DFT results

NiRuGa<sub>2</sub> in P4/mmm, (111) surface
functional: RPBE
remark: on (111), S next to Ga and Ru, H to Ni and Ru
final-state energy E<sub>FS</sub> for H<sub>2</sub>S dissociation (adjacent fragments, RPBE): -0.59 eV

ScGaO<sub>3</sub> in Pm-3m
functional: r2SCAN meta-GGA
bulk elastic modulus: 211 GPa

Nb<sub>2</sub>V<sub>2</sub>C<sub>3</sub> in C2/m, As in dilute solid solution
functional: r2SCAN meta-GGA
dissolution energy of arsenic: 2.46 eV
ΔH<sub>sol</sub>(As) at saturation: 3.68 eV
relaxation volume of the As solute: 10.1 Å3

CaZn<sub>2</sub>Ga in Amm2, (001) surface
functional: r2SCAN meta-GGA
surface energy σ: 0.84 J/m2

Hf24Zr8N in C2, no spin
functional: r2SCAN meta-GGA
formation energy per atom: -0.12 eV per atom

pseudocubic C<sub>3</sub>P<sub>4</sub>, without spin polarization
functional: r2SCAN meta-GGA
calculated energy band gap: 0.00 eV

La<sub>3</sub>Al<sub>2</sub>Sn<sub>2</sub> in Immm
functional: DFT (PBEsol)
formation energy per atom: -0.66 eV per atom

Pb<sub>2</sub>MgReO<sub>6</sub> in Fm-3m
functional: r2SCAN meta-GGA
bulk elastic modulus: 146 GPa

Y<sub>4</sub>ZrRh<sub>5</sub> in P4/mmm
functional: r2SCAN meta-GGA
net magnetization: 0.00 μB per atom

Mo4N3 in P63/mmc
functional: r2SCAN meta-GGA
shear modulus of elasticity: 161 GPa
Young's modulus: 420 GPa

HgGaSbTe in Pmn2<sub>1</sub>
functional: HSE06 hybrid DFT
calculated energy band gap: 0.40 eV

MgB<sub>7</sub> in Imma, interstitial Mn atom
functional: r2SCAN, against HSE06's band edges
donor ionisation energy (E<sub>C</sub> − E<sub>D</sub>): 0.42 eV
distance of the deepest charge transition level from the closer band edge: 0.98 eV

Sc2SeS2 in Immm
functional: HSE06 hybrid DFT
calculated E<sub>g</sub> (direct): 2.59 eV
calculated electronic band gap E<sub>g</sub> with SOC included: 2.10 eV
calculated density: 3.39 g/cc
E<sub>hull</sub> (compound itself excluded from the hull): 17 meV per atom

NiRhAs in P4/nmm, (111) surface
functional: the study of adsorption in HSE06+D4 (starting from r2SCAN's structures)
energy change on oxygen adsorption using the HSE06 hybrid functional with Grimme's D4 dispersion: 0.94 eV
energy change on nitrogen adsorption using the HSE06 hybrid functional with Grimme's D4 dispersion: 0.53 eV
E<sub>ads</sub>(N) − E<sub>ads</sub>(O) (HSE06+D4): -0.41 eV

SrMg<sub>2</sub>O<sub>3</sub> in Immm
functional: r2SCAN meta-GGA
electronic contribution to the dielectric constant: 3.27
frequency of the softest optical mode at the Brillouin-zone center: 113 cm⁻¹
maximum phonon frequency ω<sub>max</sub> at Γ (with NAC): 679 cm⁻¹

CaMg<sub>7</sub>Hg<sub>8</sub>O<sub>16</sub> in C2/m
functional: DFT (PBEsol)
shear modulus of elasticity: 28 GPa
Young's modulus: 76 GPa